DFT results

Ge2ON2(110)/AlN(11-20) heterostructure
functional: r2SCAN+rVV10 with HSE06 band edges
Ev(Ge2ON2) - Ev(AlN): -0.872 eV
Ec(Ge2ON2) - Ec(AlN): -2.06 eV

LiI(110)/ScNiBi(110) heterostructure, lattice match 2
functional: r2SCAN+rVV10 with HSE06 band edges
Ev(LiI) - Ev(ScNiBi): -3.52 eV
Ec(LiI) - Ec(ScNiBi): 1.24 eV

Fm-3m KF(100) on I4/mcm KInTe2(110)
functional: r2SCAN+rVV10 with HSE06 band edges
Ev(KF) - Ev(KInTe2): -4.00 eV
Ec(KF) - Ec(KInTe2): 2.79 eV

LiBr(110)/BaAgSb(0001) heterostructure
functional: r2SCAN+rVV10 with HSE06 band edges
Ev(LiBr) - Ev(BaAgSb): -5.84 eV
Ec(LiBr) - Ec(BaAgSb): -0.0644 eV

CaCl2(100)/hexagonal MoS2(0001) heterostructure
functional: r2SCAN+rVV10 with HSE06 band edges
Ev(CaCl2) - Ev(MoS2): -3.10 eV
Ec(CaCl2) - Ec(MoS2): 2.50 eV

BiOCl(001)/CaTiO3(010) heterostructure
functional: r2SCAN+rVV10 with HSE06 band edges
Ev(BiOCl) - Ev(CaTiO3): -1.33 eV
Ec(BiOCl) - Ec(CaTiO3): -1.89 eV

BaHfN2(001)/rhombohedral GeTe(11-20) heterostructure
functional: r2SCAN+rVV10 with HSE06 band edges
Ev(BaHfN2) - Ev(GeTe): 0.170 eV
Ec(BaHfN2) - Ec(GeTe): 1.61 eV

P-3m1 MgCl2(0001) on R-3m B6As(10-11), fit 3
functional: r2SCAN+rVV10 with HSE06 band edges
Ev(MgCl2) - Ev(B6As): -1.83 eV
Ec(MgCl2) - Ec(B6As): 1.79 eV

Fm-3m LiF(100) on R3m InGaZnO4(11-20)
functional: r2SCAN+rVV10 with HSE06 band edges
Ev(LiF) - Ev(InGaZnO4): -2.85 eV
Ec(LiF) - Ec(InGaZnO4): 6.01 eV

SnS2(0001)/Bi2Se3(0001) heterostructure
functional: r2SCAN+rVV10 with HSE06 band edges
Ev(SnS2) - Ev(Bi2Se3): -1.37 eV
Ec(SnS2) - Ec(Bi2Se3): 0.692 eV

AlInP2(001) [zincblende (100)]/RuS2(100) heterostructure
functional: r2SCAN+rVV10 with HSE06 band edges
Ev(AlInP2) - Ev(RuS2): 0.509 eV
Ec(AlInP2) - Ec(RuS2): 0.947 eV

LuVO4(100)/YVO4(100) heterostructure
functional: r2SCAN+rVV10 with HSE06 band edges
Ev(LuVO4) - Ev(YVO4): 0.112 eV
Ec(LuVO4) - Ec(YVO4): 0.0793 eV

GaAs(110)/MoSe2(0001) heterostructure
functional: r2SCAN+rVV10 with HSE06 band edges
Ev(GaAs) - Ev(MoSe2): 0.128 eV
Ec(GaAs) - Ec(MoSe2): 0.0321 eV

NaCl(100)/Ba2CaWO6(110) heterostructure
functional: r2SCAN+rVV10 with HSE06 band edges
Ev(NaCl) - Ev(Ba2CaWO6): -0.641 eV
Ec(NaCl) - Ec(Ba2CaWO6): 1.80 eV

P63/mmc CuAlO2(10-10) on P63/mmc WS2(0001)
functional: r2SCAN+rVV10 with HSE06 band edges
Ev(CuAlO2) - Ev(WS2): -1.04 eV
Ec(CuAlO2) - Ec(WS2): 0.954 eV

La2Zr2O7(110)/MgSe2(110) heterostructure
functional: r2SCAN+rVV10 with HSE06 band edges
Ev(La2Zr2O7) - Ev(MgSe2): -1.78 eV
Ec(La2Zr2O7) - Ec(MgSe2): 1.10 eV

C2/c Nb2O5(100) on P21/m ZrSe3(001)
functional: r2SCAN+rVV10 with HSE06 band edges
Ev(Nb2O5) - Ev(ZrSe3): -2.71 eV
Ec(Nb2O5) - Ec(ZrSe3): 0.455 eV

MgS(100)/4H SiC(11-20) heterostructure
functional: r2SCAN+rVV10 with HSE06 band edges
Ev(MgS) - Ev(SiC): -1.50 eV
Ec(MgS) - Ec(SiC): -0.810 eV

MgCN2(01-12)/InGaZnO4(11-20) heterostructure
functional: r2SCAN+rVV10 with HSE06 band edges
Ev(MgCN2) - Ev(InGaZnO4): 0.617 eV
Ec(MgCN2) - Ec(InGaZnO4): 2.66 eV

AlGaAs2(001) [zincblende (100)]/BeTe(100) heterostructure, lattice match 2
functional: r2SCAN+rVV10 with HSE06 band edges
Ev(AlGaAs2) - Ev(BeTe): 0.394 eV
Ec(AlGaAs2) - Ec(BeTe): -0.240 eV

hexagonal BN(0001)/SrBi2O4(100) heterostructure
functional: r2SCAN+rVV10 with HSE06 band edges
Ev(BN) - Ev(SrBi2O4): -1.10 eV
Ec(BN) - Ec(SrBi2O4): 0.886 eV

NaBr(100)/Cs2O(0001) heterostructure
functional: r2SCAN+rVV10 with HSE06 band edges
Ev(NaBr) - Ev(Cs2O): -4.39 eV
Ec(NaBr) - Ec(Cs2O): -1.32 eV

NaCl(100)/BaTe3(001) heterostructure
functional: r2SCAN+rVV10 with HSE06 band edges
Ev(NaCl) - Ev(BaTe3): -1.50 eV
Ec(NaCl) - Ec(BaTe3): 3.80 eV

monoclinic BiVO4(010)/TlF(100) heterostructure, lattice match 2
functional: r2SCAN+rVV10 with HSE06 band edges
Ev(BiVO4) - Ev(TlF): -1.27 eV
Ec(BiVO4) - Ec(TlF): -1.62 eV